DFT results

Compound & Case & Functional & Remark & log₁₀ of the reaction probability per gas-surface collision at 300 °C, without blocking by the layer \\
\hline
H transfer to the surface, Mo((CH3)3CN)2(N(CH3)2)2* → Mo(CH3C(CH2)(CH3)N)((CH3)3CN)(N(CH3)2)2* + H*, on the (110) surface of molybdenum carrying 4.6 preadsorbed CO per nm² & 1.75 nm² cell & harmonic transition-state theory on optB88-vdW//rev-vdW-DF2 & the same calculation in rev-vdW-DF2 missed its lab check on clean surfaces' barriers; any barrier to entering the layer is left out; may be too fast, as any rise to the separated fragments isn't counted & 0.0 \\
the reaction Si3H8* → SiH3SiH2SiH2* + H* on Si-terminated IrSi(011) (axes b < a < c) precovered with 8.9 Cl per nm² & 1.57 nm² cell & harmonic transition-state theory on optB88-vdW//rev-vdW-DF2 & the same calculation in rev-vdW-DF2 missed its lab check on clean surfaces' barriers; the saddle has no imaginary mode on a rigid slab; any barrier to entering the layer is left out; DFT didn't follow the whole path & -4.4 \\
HF* → F* + H* on Al-terminated Al3Ta(110) with 17.2 F/nm² preadsorbed & 1.4 nm² cell & harmonic transition-state theory on RPBE//rev-vdW-DF2 & the layer has a lower arrangement that the search missed; the surface itself rearranges; counts from the reactant's rearranged layer; the top may be too high, as its layer is in a higher form than the reactant's; may include a further rebuilding of the surface; the layer is metastable & -14.9 \\
cleavage of H2O2* to 2 OH* on Ir(111) at 1.9 EtCp nm⁻² precoverage & 1.61 nm² cell & harmonic transition-state theory on optB88-vdW//rev-vdW-DF2 & the same calculation in rev-vdW-DF2 missed its lab check on clean surfaces' barriers; any barrier to entering the layer is left out & 0.0 \\